DFT results

With rev-vdW-DF2//r2SCAN+rVV10, we obtain for the reaction Ga (adatom) + In (top layer) → Ga (top layer) + In (adatom) (incorporation of an adatom) on bare InAs(110) surface (surface cell area 1.57 nm²) (remark: not checked against measurements) a reaction energy for incorporation (negative = exothermic) of -0.40 eV.